We ran DFT-r2SCAN on the (0001) face of YLuO3 (yttrium lutetium oxide) [R-3] (9.9 Å slab) and found that its calculated VBM–CBM gap is 2.76 eV.
We ran DFT-HSE06 on the (110) face of TiAgAl2 intermetallic [P4mm] (10.5 Å slab) and found that its electron work function is 4.11 eV.
When a P_O center (site 2 of 3) in Cd3ZnO4 (cadmium zinc oxide) [Pmn2_1] (on 1 of 16 sublattice sites) is calculated with DFT-PBEsol, the total magnetic moment per cell is 1.074 μB and the max. atomic spin moment m_s is 0.310 μB.
When the (010) face of In2Al3As5 (indium aluminum arsenide) [Cm] (6.2 Å slab) is calculated with DFT-HSE06, the average nearest-neighbour interatomic distance is 2.482 Å, the extent of the slab's atomic coordinates along the surface normal is 4.774 Å and the shortest interatomic distance is 2.426 Å.
When the CuGePSe(11-20) surface [R3m] (5.8 Å slab) is calculated with DFT-HSE06, the calculated VBM–CBM gap is 0.00 eV.
When HfZrTi2Se8 (hafnium zirconium titanium selenide) [C2/m] is calculated with HSE06+D3(BJ), the calculated direct band gap is 0.412 eV.
We ran DFT-PBEsol on a neutral Cu_i center in orthorhombic antiperovskite Ba3SiO (supercell size: 40 atoms) (remark: doubtful) and found that its total magnetic moment per cell is 0.115 μB and its max. atomic spin moment m_s is 0.006 μB.
When the (001) surface of Sc4CSn2 [I4/mmm] (14.8 Å film) is calculated with r2SCAN+D3(BJ)-ATM (remark: doubtful: the gap is so narrow that the bands may be crossed or inverted), the calculated VBM–CBM gap is 0.12 eV.
We ran DFT-r2SCAN on FrPbF3 (francium lead fluoride) [R3c] and found that its unit cell dimension a is 6.894 Å and its c is 16.52 Å.
We ran MACE-MPA-0 (machine-learned potential) on a neutral H interstitial in La2TiIr4Ge3 [P-4m2] (30-atom cell, from the pure elements) and found that its formation energy E_f is -0.39 eV.
When WMoC (tungsten molybdenum carbide) [P-3m1] is calculated with DFT-PBEsol, the bulk modulus B_0 is 309 GPa.
We ran AM05+U on a La_V center in scheelite-type lutetium vanadate (dopant: La, 12.5%) and found that its total magnetic moment per cell is 1.999 μB.
When a Sc_Ga center in D019 Fe3Ga [P6_3/mmc] (on 1 of 6 sublattice sites) is calculated with DFT-HSE06, the mean density of states in a window of roughly ±0.4 eV centred on E_F is 0.360 states/eV per atom, the near-E_F spin polarization is -30.75 %, the total magnetic moment per cell is 51.42 μB and the max. atomic spin moment m_s is 3.096 μB.
When Sc4IrNi2Cu intermetallic [R-3m] is calculated with DFT-r2SCAN, the formation energy is -0.62 eV per atom.
When the (100) face of SrNi2Sb2 (strontium nickel antimonide) [P4/nmm] (8.9 Å slab) is calculated with DFT-HSE06 (remark: doubtful: it includes the strain energy of another functional's geometry), the surface energy is 0.72 J/m2.
We ran rVV10 on NbSn2S6 (niobium tin sulfide) [C2/m] and found that its formation energy is -0.67 eV per atom.
When the (10-10) face of Y2RhGa3 intermetallic [P6_3/mmc] (14.2 Å slab) is calculated with r2SCAN+rVV10, the mean density of states in a window of roughly ±0.2 eV centred on E_F is 0.429 states/eV per atom.
We ran DFT-r2SCAN on TaVPd10 intermetallic [C2/m] and found that its formation energy is -0.33 eV per atom.
We ran DFT-r2SCAN on Sn4GeSe5 [I4] and found that its unit cell dimension a is 9.421 Å and its c is 6.038 Å.
When K2NaGa3Te6 (potassium sodium gallium telluride) [C2/m] is calculated with PET-MAD-S 1.6 (machine-learned potential) (remark: doubtful: the cell and its end members may not have kept one structure), the enthalpy of mixing ΔH_mix from the R-3m end members NaGaTe2 and KGaTe2 is 8.203 meV atom⁻¹.
When Tl5HgNb2S8 (thallium mercury niobium sulfide) [C2] (small pair separation) is calculated with r2SCANh (remark: doubtful: it includes the strain energy of another functional's geometry), the pair interaction energy E_int (negative values indicate attraction) is -0.811 eV.
When AlGa2Se3 [P-1] is calculated with PET-OMat-S+D3(BJ) (machine-learned potential), the Voigt–Reuss–Hill shear modulus is 17.12 GPa, the Hill Young's modulus E_H is 42.40 GPa, the highest Γ-point phonon frequency of the simulation cell is 377.4 cm-1, the enthalpy of mixing ΔH_mix from the R-3m end members GaSe and AlSe is -12.43 meV atom⁻¹ and the Poisson's ratio (Hill) is 0.238.
When a neutral Fe vacancy in Fe3As [Pm-3n] (32-atom cell) is calculated with DFT-PBEsol, the mean density of states in a window of roughly ±0.4 eV centred on E_F is 0.711 states/eV per atom, the near-E_F spin polarization is -29.56 %, the total magnetic moment per cell is 52.01 μB and the max. atomic spin moment m_s is 2.405 μB.
When the (100) surface of Ag2HgSI2 [Cmc21] (13.6 Å film) is calculated with DFT-HSE06, the calculated VBM–CBM gap is 2.49 eV.